{"compound": "amorphous HfO2 with 6.7 OH per nm², carrying the product of Ru(tmm)(CO)3 → Ru(tmm)(CO)2* + CO", "system": "H2 adsorbed, 1.19 nm² cell", "method": "optB88-vdW//r2SCAN+rVV10", "remark": "not checked against measurements; one patch of a glass that a learned potential made", "molecular E_ads, negative for exothermic adsorption [eV]": -0.16}
{"compound": "InGaZnO4 in a low-density amorphous state at 5.24 g/cm³", "system": "Ga atom (bonded to 5 O; 3.87 Å from the defect) at an O vacancy holding one H (charge -1; as H on metal; the missing O was bonded to 2 In and 2 Zn; nearest metals In at 1.7 Å, Zn at 1.8 Å, In at 2.1 Å, Zn at 2.3 Å and Ga at 3.4 Å)", "method": "r2SCAN", "remark": "such values missed their lab check; a learned potential made the glass; it may ionize in a larger cell; metals trap two of the electrons, and in HSE06 such forms are almost never as stable as charge +1", "⁷¹Ga QCC (C_Q) [MHz]": -17.8, "quadrupolar asymmetry": 0.83}
{"compound": "antipolar orthorhombic (Pbca) HfO2 with Mg on 3.12% of the cation sites and compensating vacancies on 1.56% of the O sites", "system": "clamped to the polar phase's (001) plane at 0% biaxial strain, in its own lowest orientation, one quasi-random Hf31MgO63 cell", "method": "HSE06 on r2SCAN+rVV10 geometries", "remark": "not checked against measurements", "calculated VBM–CBM gap (counting any defect levels) [eV]": 5.5}
{"compound": "step N2H4* + Cl* → NH2NH* + HCl* on Mo(110) with a preadsorbed Cl coverage of 5.3 nm⁻²", "system": "supercell area of 1.12 nm²", "method": "r2SCAN+rVV10//rev-vdW-DF2", "remark": "the same calculation in rev-vdW-DF2 missed its lab check on clean surfaces' barriers; the layer rearranges into a higher form than its reference, and a lower one may exist", "E_act vs. separately adsorbed reactants [eV]": 1.52}
{"compound": "an Al dangling bond (backed by three N) near the interface of Si3N4 on the polar faces of Al0.25Ga0.75N", "system": "0.7 Å into the Al0.25Ga0.75N from interface 1, the metal face, (0001), of Al0.25Ga0.75N against Si3N4, total charge +1, reaction: Al-H + H on an anion → bare Al + H2", "method": "HISS", "remark": "one path at one site in one model; not checked against measurements", "E_initial w.r.t. isolated dangling bond (q = 0) + H2(g) + hole at the Al0.25Ga0.75N VB edge [eV]": -4.50, "transition-state energy relative to an isolated neutral dangling bond, gas-phase H2 and a hole at the valence-band maximum of Al0.25Ga0.75N [eV]": -3.35, "final-state energy minus the summed energies of the lone neutral dangling bond, gas-phase H2 and a hole at the Al0.25Ga0.75N valence band edge [eV]": -3.54}
{"compound": "the reaction Ti(CH3CH(CH2)CH3)F3* → Ti(CH3C(CH2)CH3)F3* + H* on Al-terminated Al3Ti(110)", "method": "RPBE//rev-vdW-DF2", "remark": "the barrier may be too low, as DFT didn't follow the whole path; the top lies below the separated reactants or products", "energy barrier for the surface reaction from the adsorbed initial state [eV]": 0.53}
{"compound": "gaseous HfCp2Cl2⁻", "system": "doublet, anion of: dichlorobis(cyclopentadienyl)hafnium", "method": "ωB97X-D3(BJ)", "Hirshfeld charge q(Hf) [e]": 0.41, "net charge on each Cp ligand from Hirshfeld population analysis [e]": -0.33, "per-atom Cl Hirshfeld charge [e]": -0.38, "Hirshfeld spin population on the Hf atom": 0.53, "Hirshfeld spin population on each cyclopentadienyl ligand": 0.19, "Hirshfeld spin population on each Cl atom": 0.05}
{"compound": "HiPr-amd adsorbed on Co(0001)", "system": "HiPr-amd: N,N'-diisopropylacetamidine", "method": "detailed balance with unit sticking on r2SCAN+rVV10//rev-vdW-DF2", "remark": "the same calculation in rev-vdW-DF2 missed its lab check on binding energies", "common logarithm of the desorption rate coefficient k_des in s⁻¹ at 200 °C": 4.1, "common logarithm of the desorption rate coefficient k_des in s⁻¹ at 300 °C": 7.0, "common logarithm of the desorption rate coefficient k_des in s⁻¹ at 400 °C": 9.0}